First-principles data

[r²SCAN] FeNiAs2 [Pmc21], spin-unpolarized: calculated band gap = 0.00 eV
[DD-r2SCANH with spin-orbit coupling] LiWAsO6 [P42nm]: excess of the least direct gap over the band gap by DD-r2SCANH = 0.15 eV
[r²SCAN] NaCu3Ru4O12 [Im-3], neutral V(O) defect, under oxygen-rich conditions: defect formation energy = 3.56 eV
[r²SCAN] Ba9Sn4O17 [I-4]: net moment = 0.00 μB/atom
[r2SCAN+rVV10] LiH4F5 [I4/m]: density = 2.17 g/cm³, energy above competing phases = 48 meV/atom, cohesive energy = 3.50 eV/atom
[r²SCAN] TaNiP [Pnma]: shear modulus = 105 GPa, Young's modulus = 276 GPa
[r²SCAN] SrMgSi [P4/nmm]: shear modulus = 34 GPa, Young's modulus = 82 GPa
[r²SCAN] V6CN [P1]: bulk modulus = 228 GPa
[r²SCAN] Zr4Nb2C5As [P63/mmc]: net moment = 0.00 μB/atom
[r²SCAN] Sm2RuGe [Amm2]: energy of formation = -0.64 eV/atom
[r²SCAN] WMo35N19 [Cm]: energy above competing phases = 23 meV/atom, states at Fermi level = 0.45 per eV per atom
[r²SCAN] Sc5Pd4Pt5ZnSn4 [P3m1], (11-21) surface plane: surface energy = 1.38 J/m2